First-principles data

TaN (P-62m), Cl trapped at a vacancy of N by r2SCAN (remark: not checked against measurements; the small cell strains the interstitial, raising its energy) → log₁₀ c$_v$ for 50% Cl trapping at 100 °C (c$_v$ in vacancies per host atom) -48.6, log₁₀ c$_v$ for 50% Cl trapping at 400 °C (c$_v$ in vacancies per host atom) -26.8, log₁₀ c$_v$ for 50% Cl trapping at 800 °C (c$_v$ in vacancies per host atom) -16.7
CH3NCH adsorbed on Si-terminated ZrSi2(021) (axes c < a < b) by rev-vdW-DF2 (remark: this method missed its lab check) → formation energy w.r.t. CH$_4$(g) + NH$_3$(g) + H$_2$(g) 1.59 eV